Relaxed structures from a DFT study of interstitial B at the metastable form of the coincidence interface of RuAl(110) with O-terminated α-quartz SiO2(0001)

They can include metastable forms and reference structures, such as a clean host or a free molecule. Learned potentials proposed many of the starting structures, and made any amorphous part.

A slab (Al66O72Ru66Si30, net moment 6.7 μB), relaxed in r2SCAN with the first 38 atoms held:
234
Lattice="0 8.4365 0 -14.9137 0 0 0 0 36.83" pbc="T T F"
Si -7.109 1.477 15.143
Si -12.149 1.539 15.18
Si -4.589 5.694 15.153
Si -9.642 5.775 15.157
Si -14.53 5.957 15.245
Si -2.191 1.655 15.305
O -5.841 2.028 15.995
O -3.254 6.054 16.011
O -13.243 0.809 16.136
O -10.845 1.827 16.102
O -10.687 4.999 16.139
O -5.65 5.104 16.231
O -13.221 6.101 16.18
O -8.434 6.204 16.172
O -8.008 0.705 16.287
O -0.905 1.721 16.315
O -3.345 1.263 16.419
O -0.666 5.483 16.441
Al -2.251 5.518 17.443
Al -5.066 1.272 17.483
Al -14.29 1.354 17.501
Ru -9.938 3.483 17.603
Ru -6.444 3.463 17.618
Al -10.987 1.09 17.748
Al -8.128 5.328 17.744
Al -11.145 5.762 17.732
Ru -9.379 7.643 17.661
Ru -12.75 7.711 17.687
Ru -3.587 7.673 17.713
Al -8.199 1.656 17.82
Ru -0.695 3.489 17.815
Al -14.022 5.457 17.786
Ru -6.732 7.784 17.778
Al -2.129 1.328 17.915
Ru -3.637 3.45 17.902
Al -5.231 5.747 17.865
Ru -0.716 7.587 17.907
Ru -12.616 3.34 17.99
O -3.821 2.892 6.539
O -10.695 7.763 6.499
O -8.73 2.831 6.587
O -1.264 7.031 6.573
O -6.33 7.068 6.593
O -13.5 3.03 6.667
O -9.629 2.011 7.65
O -4.758 2.113 7.599
O -12.022 5.123 7.562
O -2.284 6.342 7.617
O -7.226 6.28 7.683
O -12.546 6.458 7.765
Si -13.149 3.913 7.931
Si -11.302 7.563 7.981
Si -8.736 3.277 8.14
Si -3.821 3.35 8.089
Si -6.302 7.538 8.137
Si -1.308 7.548 8.105
O -1.893 0.547 8.483
O -12.093 0.377 8.633
O -4.467 4.713 8.589
O -6.962 0.453 8.654
O -9.454 4.586 8.673
O -14.401 4.665 8.665
O -12.457 2.996 9.1
O -7.485 2.982 9.123
O -2.606 3.001 9.09
O -10.189 7.081 9.074
O -5.051 7.221 9.111
O -0.147 7.215 9.167
Si -12.057 1.57 9.707
Si -2.03 1.615 9.683
Si -4.547 5.823 9.748
Si -6.997 1.593 9.787
Si -14.495 5.814 9.769
Si -9.589 5.758 9.759
O -10.559 1.693 10.328
O -0.613 1.909 10.381
O -8.134 6.031 10.435
O -5.543 1.826 10.461
O -13.072 6.062 10.488
O -3.117 6.085 10.458
O -3.046 1.03 10.809
O -8.038 1.141 10.942
O -13.062 1.203 10.948
O -5.605 5.308 10.861
O -0.61 5.37 10.947
O -10.582 5.279 10.955
Si -9.539 1.323 11.506
Si -4.47 1.254 11.524
Si -7.06 5.506 11.523
Si -14.528 1.446 11.556
Si -12.03 5.562 11.597
Si -2.06 5.598 11.579
O -4.973 8.287 12.148
O -7.488 4.095 12.197
O -2.527 4.18 12.199
O -9.948 8.375 12.236
O -0.192 0.1 12.255
O -12.524 4.219 12.346
O -9.568 2.527 12.596
O -4.301 2.311 12.748
O -14.515 2.57 12.732
O -6.953 6.622 12.694
O -11.962 6.725 12.718
O -2 6.704 12.778
Si -8.537 3.542 13.297
Si -3.448 3.535 13.341
Si -5.948 7.715 13.303
Si -10.984 7.83 13.34
Si -13.544 3.64 13.443
Si -1.098 7.883 13.409
O -6.798 0.495 13.923
O -11.862 0.619 13.9
O -4.43 4.652 13.942
O -9.295 4.821 13.919
O -14.431 4.823 14.111
O -2.048 0.527 14.164
O -7.826 2.78 14.526
O -5.089 7.087 14.512
O -2.516 3.05 14.592
O -10.2 7.173 14.587
O -0.129 7.316 14.581
O -12.749 2.947 14.666
Ru -6.613 1.344 19.706
Ru -12.628 1.453 19.654
Ru -3.617 5.541 19.722
Ru -9.618 5.589 19.741
Ru -0.627 1.333 19.805
Ru -9.633 1.358 19.78
Ru -3.713 1.391 19.791
Al -8.132 3.475 19.764
Ru -12.595 5.536 19.766
Ru -6.673 5.597 19.784
Ru -0.727 5.64 19.75
Al -11.116 7.682 19.752
Al -5.126 7.683 19.807
Al -2.126 3.449 19.9
Al -14.216 3.52 19.938
Al -10.998 3.499 19.914
Al -5.219 3.498 19.857
Al -14.034 7.691 19.858
Al -8.155 7.696 19.858
Al -2.237 7.736 19.887
Al -8.109 1.344 21.874
Al -14.081 1.363 21.923
Al -11.134 1.375 21.884
Al -5.176 1.372 21.913
Al -2.175 1.354 21.905
Ru -12.608 3.478 21.932
Ru -9.584 3.461 21.938
Ru -6.667 3.481 21.916
Ru -3.667 3.464 21.937
Al -14.117 5.586 21.903
Al -11.098 5.572 21.894
Al -8.156 5.602 21.904
Al -5.128 5.574 21.878
Al -2.183 5.588 21.924
Ru -12.59 7.686 21.895
Ru -9.648 7.699 21.903
Ru -6.63 7.684 21.916
Ru -3.678 7.693 21.931
Ru -0.671 7.69 21.93
Ru -0.697 3.469 21.985
Ru -12.605 1.357 24.009
Ru -9.62 1.369 24.007
Ru -6.647 1.37 24.021
Ru -3.66 1.358 24.029
Ru -0.691 1.362 24.03
Al -11.118 3.466 24.032
Al -5.147 3.467 24.035
Ru -12.612 5.574 24.003
Ru -9.633 5.567 24.019
Ru -6.63 5.573 24.006
Ru -3.666 5.582 24.034
Ru -0.686 5.573 24.034
Al -14.096 7.686 24.034
Al -11.13 7.686 24.017
Al -8.145 7.684 24.002
Al -5.148 7.691 24.029
Al -2.166 7.685 24.04
Al -14.089 3.465 24.064
Al -8.123 3.473 24.062
Al -2.195 3.469 24.083
Al -8.104 1.35 26.104
Al -14.104 1.356 26.102
Al -11.123 1.366 26.086
Al -5.164 1.366 26.127
Al -14.1 5.575 26.114
Al -11.138 5.566 26.093
Al -8.116 5.59 26.07
Al -5.152 5.575 26.13
Ru -12.616 7.685 26.147
Ru -9.661 7.687 26.119
Ru -6.628 7.691 26.105
Ru -3.656 7.681 26.139
Al -2.191 1.365 26.167
Ru -12.584 3.464 26.163
Ru -9.573 3.464 26.205
Ru -6.664 3.474 26.198
Ru -3.692 3.472 26.176
Ru -0.684 3.469 26.169
Al -2.182 5.57 26.17
Ru -0.682 7.683 26.153
Al -8.17 7.652 28.054
Ru -9.66 1.315 28.209
Al -14.086 3.464 28.199
Al -2.161 3.457 28.195
Ru -9.656 5.593 28.206
Ru -6.661 5.586 28.237
Al -14.075 7.68 28.214
Al -5.117 7.719 28.183
Al -2.203 7.691 28.188
Ru -6.663 1.301 28.336
Ru -0.635 1.331 28.314
Ru -12.584 1.374 28.267
Ru -3.712 1.389 28.305
Al -11.007 3.46 28.271
Al -5.232 3.451 28.302
Ru -12.596 5.55 28.286
Ru -0.651 5.598 28.343
Al -11.223 7.671 28.276
Ru -8.087 3.448 28.416
Ru -3.711 5.549 28.376
Al -2.186 1.364 30.134
Al -8.205 5.407 30.228
Al -2.159 5.566 30.178
Al -5.262 6.01 30.237
Ru -9.541 7.68 30.244
Ru -6.979 7.817 30.155
Ru -11.051 1.241 30.273
Al -14.051 1.68 30.266
Al -8.329 1.679 30.289
Ru -12.374 3.449 30.33
Al -14.054 5.219 30.293
Ru -11.042 5.639 30.28
